First-principles data

When rutile TiO2 is calculated with GFN1-xTB (tight binding) (remark: without LO-TO splitting), the maximum zone-center phonon frequency (no LO-TO splitting) is 668 cm⁻¹. When it is measured, the highest zone-centre phonon is 826 cm⁻¹ (rutile, B2g, highest Raman-active mode).
We ran PET-OMat-S (machine-learned potential) on RhCo (Pm) and found that its shear modulus (VRH average) is 107.3 GPa, its E_Hill is 261.3 GPa, its Poisson's ratio ν_H in the Hill approximation is 0.217, its speed of sound (longitudinal, polycrystalline) is 5.299 km/s, its speed of sound (shear waves, polycrystal) is 3.185 km/s and its elastic Debye temperature θ_D is 449.6 K.
We ran vdW-DF-C09 on W3Mo2Si10 (C2/m) (+0.5% uniaxial strain along [001]) and found that its DOS within ~0.4 eV of E_F is 0.118 states/eV per atom.
When PdNiSi2 (Pmn21) (+2% uniaxial strain along [001]) is calculated with GGA-PBE, the average volume per atom is 14 Å^3/atom.
When MnP-type ZrTe is calculated with GGA-PBEsol, the DOS within ~0.4 eV of E_F is 0.499 states/eV per atom.
When GeHfO4 (P-421m) is calculated with GGA-PBEsol, the ρ is 8.018 g/cm^3, the ⟨d_NN⟩ is 1.934 Å, the a-axis lattice constant is 4.614 Å, the c-axis lattice parameter is 6.130 Å and the average Hf-site bond length (6 nearest neighbors) is 2.063 Å.
We ran PET-OMAD-S (machine-learned potential) on Ta2Nb3C5 (Immm) (+1.5% uniaxial strain along [100]) and found that its average volume per atom is 11 Å^3/atom.
When Heusler TiRu2Al (Fm-3m) is calculated with LDA, the DOS within ~0.2 eV of E_F is 0.875 states/eV per atom and the mean carrier speed at the Fermi energy is 3.408 10⁵ m/s.